OH-terminated α-cristobalite SiO2(101) bearing 4.9 single Si–OH groups per square nanometer, surface O atom (bonded to Si, and to Hf of the adsorbate; 0.3 Å below the adsorbate-free surface's top heavy atom) beside the adsorbed product of the step O-HfI3* + NH3 → O-HfI2(NH2)* + HI (earlier: HfI4 binds at O-H and loses I as HI), coverage 0.61 per nm² / PBEsol ΔSCF on r2SCAN+rVV10 geometries (remark: its lab check passed, but had no case like this; the product may have lower forms) / binding energy E_b of the oxygen 1s level with respect to the vacuum level of the surface without adsorbates (calibrated to one measured line): 537.11 eV / binding energy offset of the oxygen 1s photoemission peak from the substrate's own peak: -0.83 eV
amorphous Al2O3 surface at a coverage of 7.2 OH per nm², surface O atom (bonded to H and Al, and to Al of the adsorbate; 0.1 Å below the adsorbate-free surface's top heavy atom) beside intact adsorbed AlMe3, coverage 0.90 per nm² / r2SCAN ΔSCF on r2SCAN+rVV10 geometries (remark: its lab check passed, but had no case like this; one small patch, and a learned potential made the glass; the surface is metastable, as it has a lower form; at best metastable, as a reacted form is lower; a bond of the surface opens) / binding energy E_b of the oxygen 1s level with respect to the vacuum level of the surface without adsorbates (calibrated to one measured line): 537.63 eV / binding energy offset of the oxygen 1s photoemission peak from the substrate's own peak: 1.60 eV / O 1s XPS shift due to initial-state effects, measured from the substrate's own peak: 0.71 eV / ΔBE_final(O 1s) vs. substrate peak: 0.89 eV